Simulation summary

Formula & System & Method & Remark & Result \\
\hline
[Au(C2H4NO2)(OH)]- (solvent: water) & linear, singlet, ligand bound by 1 amine N; ligand, in any protonation state: glycinate & B3LYP-D4/C-PCM with no outer waters & - & largest harmonic wavenumber 3787 cm-1 \\
the reaction Rh(cod)(Cp)* → Rh(Cp)* + cod* on Rh(111) precovered with 7.6 CO per nm² & 1.57 nm² cell, cod: 1,5-cyclooctadiene & rev-vdW-DF2 & the barrier may be too high, as the path starts above the reactants' lowest state; DFT didn't follow the whole path & stretched Rh-C bond length in the TS geometry (bond breaking) 2.27 Å; imaginary frequency of the transition state (magnitude, rigid slab) 160 cm-1; net QTAIM charge on the adsorbate in the transition state 0.87 e; ZPVE correction to the forward barrier height -0.11 eV \\
a-ZrF4 & reaction Zr* + F* + Zn(C2H5)2(g) → Zr(C2H5)* + ZnF(C2H5)(g) at a top Zr atom (originally bonded to 6 F), 1.39 nm² surface cell & HSE06-D3(BJ)//r2SCAN+rVV10 & not checked against measurements; one site of one small amorphous model & reaction energy for uptake of the ligand 0.89 eV \\
clean h-La2O3(0001) surface & O atom (bonded to C, and to 3 La of the surface) of intact adsorbed Mo(CO)6, at a coverage of 0.83/nm² & r2SCAN on r2SCAN+rVV10 geometries & a bond of the surface opens; a little less sure, as it converged slowly & atoms-in-molecules (AIM) charge on O with the core vacancy present and its charge counted -0.80 e; number of electrons gained by the adsorbate on core-hole formation from Bader analysis, which overestimates the charge transfer 0.26 \\
amorphous InGaO_x (In/Ga = 1/2) & O atom (bonded to 3 Ga at 1.84 to 1.89 Å), sample 6, generated by quenching, no defect introduced & r2SCAN with semicore states & such values missed their lab check; a learned potential made the glass & ¹⁷O quadrupolar coupling constant C_Q 5.01 MHz \\
Ni(CH2CHCH2)2* → Ni(CH2CHCH2)* + CH2CHCH2* on the Al/Ni-terminated NiAl(110) surface with 12.8 preadsorbed Al atoms/nm² & surface cell area 0.94 nm² & RPBE//rev-vdW-DF2 & the surface itself rearranges; the top lies below the separated reactants or products & intrinsic activation energy of the surface step, from the adsorbed reactant -0.04 eV; saddle-point energy with respect to the gaseous reactant -0.88 eV \\
α-cristobalite SiO2(101) with 4.9 Cl per nm² & etch step (*O)2SiCl2 + HCl(g) → (*O)SiCl3 + *OH (HCl breaking the Si-O back bond; once the site has reacted with 1 HCl), 1.63 nm² cell & transition-state theory on RPBE//r2SCAN+rVV10 & r2SCAN+rVV10 missed its lab check on barriers & log10 of the elementary-step rate per free surface site in s⁻¹ from the gas at p = 1 Torr and T = 25 °C -33.2; log10 of the elementary-step rate per free surface site in s⁻¹ from the gas at p = 1 Torr and T = 250 °C -18.1; log10 of the elementary-step rate per free surface site in s⁻¹ from the gas at p = 1 Torr and T = 600 °C -10.1 \\
clean (10-10)-oriented GaN surface & Al atom (bonded to O and 2 C, and to N of the surface) of intact adsorbed AlMe2(OiPr), at a coverage of 1.01/nm² & PBEsol ΔSCF on r2SCAN+rVV10 geometries & its lab check passed, but had no case like this; its calibration, in a metal, may not carry over; at best metastable, as a reacted form is lower & BE(Al 2p3/2) relative to E_vac of the surface prior to adsorption (single-line experimental calibration) 77.45 eV \\